First-principles data

Ti6CN (C2/m) by r²SCAN -> lightness in the CIE L*a*b* color space 76, a* value 1, CIELAB b* 2, chroma C* 2
MnNiZn (Imm2) by r²SCAN -> Vzz(Mn) -0.55 ×10²¹ V/m², ηQ(Mn) 0.14, Mn quadrupolar coupling magnitude 4.42 MHz, Mn NQR frequency ν_NQR (highest line) 1.32 MHz, Vzz(Ni) -2.69 ×10²¹ V/m², ηQ(Ni) 0.78
La5ZnSn3 (P6_3/mcm) by r²SCAN -> ħω_p 2.15 eV, Fermi-surface rms average of vF 2.75 ×10⁵ m/s, interconnect figure of merit ρλ 32.2 ×10⁻¹⁶ Ω m², minimum plasma energy ħω_p 1.40 eV, maximum plasma frequency 3.15 eV, ρλ product along the best axis 15.9 ×10⁻¹⁶ Ω m²
KTl2BiCl6 (R3) by r²SCAN+rVV10 -> electron eff. mass (ab plane) 1.6 m0, effective mass of electrons along the crystallographic c axis 1.0 m0
Sc5Ag4Au (P4/mmm) by r²SCAN -> mean net atomic charge of Sc from Bader analysis 1.57 e, mean net atomic charge of Ag from Bader analysis -1.52 e, mean net atomic charge of Au from Bader analysis -1.79 e
Ba2GeS4 (P2_1/m) by HSE06 -> computed electronic band gap 3.49 eV
Na2TlCl3 (Pmc21) by r²SCAN+rVV10 -> Vzz(Tl) -2.27 ×10²¹ V/m², ηQ(Tl) 0.12
ScHfZr4Ge4 (P4/m) by r²SCAN -> average atomic basin volume of scandium from Bader analysis 12.8 Å3, average atomic basin volume of hafnium from Bader analysis 18.6 Å3, average atomic basin volume of zirconium from Bader analysis 16.9 Å3, average atomic basin volume of germanium from Bader analysis 23.7 Å3